DFT results

When Cd on a lattice site in Si [Ia$\bar{3}$, No. 206] (1 in 64) is calculated with DFT (PBEsol), the theoretical HOMO-LUMO gap is 0.000 eV.
We ran DFT-LDA on a neutral Cd-on-Te antisite (next to 3 Cd and 3 Pb) in Pb2CdSnTe4 [R3m] (32-atom cell) and found that its theoretical HOMO-LUMO gap is 0.000 eV.
We ran DD-RSH-CAM on a neutral F vacancy in NaSnGaF$_6$ [P312, No. 149] (27-atom cell) and found that its theoretical HOMO-LUMO gap is 3.695 eV, its total spin moment m$_s$ of the cell is 1 μB and its largest single-site spin moment (m$_{max}$) is 0.175 μB.
We ran HSE06 hybrid DFT on a neutral Cr vacancy in Cr$_3$GaHfSe$_8$ [R3m, No. 160] (26-atom cell) and found that its theoretical HOMO-LUMO gap is 0.000 eV, its total spin moment m$_s$ of the cell is 12 μB and its largest single-site spin moment (m$_{max}$) is 3.176 μB.